DFT results

With r2SCAN meta-GGA, we obtain for an O atom (bonded to 1 In and 3 Zn; 3.49 Å from the defect) at interstitial H (charge -1; as a hydroxyl; nearest metals Zn at 2.4 Å, Zn at 2.4 Å, Zn at 2.5 Å, In at 2.7 Å and Ga at 2.8 Å) in amorphous InGaZnO$_4$ (remark: not checked against measurements; a learned potential made the glass; metals trap two of the electrons, and in HSE06 such forms are almost never as stable as charge +1; includes a lasting rearrangement of the glass; without the cell's charged background, about 0.2 eV higher per unit of positive charge; with the core hole its sign may differ) an O 1s BE shift (initial state only) vs. mean O BE of the defect-free film of -0.10 eV and a ΔE$_B$(O 1s, initial state) with respect to the same site in the defect-free cell of -0.20 eV.